| crystal | space group | system | functional | result |
|---|---|---|---|---|
| zincblende MnN | - | - | GGA-PBEsol | lattice parameter a 4.206 Å |
| Ni7Mo | No. 38 | - | r²SCAN | lattice parameter a 4.065 Å; cell length b 5.002 Å; c-axis lattice parameter 8.662 Å; mass density 9.558 g/cm3; average nearest-neighbour interatomic distance 2.478 Å; mean separation ⟨d⟩ between molybdenum and its 12 closest neighbors 2.504 Å |
| NiCo8 | No. 139 | - | r²SCAN | lattice parameter a 7.441 Å; c-axis lattice parameter 3.510 Å |
| RuOsTiSi | No. 216 | boron at the silicon position, 1 in 8 | r²SCAN | lattice parameter a 5.970 Å; mean dopant-site bond length (CN = 8) 2.565 Å; lattice volume change on a per-atom basis -0.956 % |
| InB2NSb2 | No. 8 | - | r²SCAN | lattice parameter a 6.358 Å; cell length b 3.664 Å; c-axis lattice parameter 9.085 Å; mass density 6.182 g/cm3; average nearest-neighbour interatomic distance 2.014 Å; mean separation ⟨d⟩ between indium and its 3 closest neighbors 2.240 Å |
| ZnSnSb2 | I-42d | Pd substituting for Zn, 1 in 10 | r²SCAN | lattice parameter a 6.310 Å; c-axis lattice parameter 12.63 Å; mean dopant-site bond length (CN = 4) 2.576 Å; lattice volume change on a per-atom basis -0.303 % |
| GaCuPdHf | No. 216 | - | r²SCAN | lattice parameter a 6.272 Å; mass density 11.26 g/cm3; average nearest-neighbour interatomic distance 2.716 Å; shortest nearest-neighbor distance 2.716 Å |
| WC-type MoN | No. 187 | scandium at the molybdenum position, 12.5% Sc | r²SCAN | lattice parameter a 2.881 Å; c-axis lattice parameter 2.825 Å; mean dopant-site bond length (CN = 6) 2.223 Å; lattice volume change on a per-atom basis 0.816 % |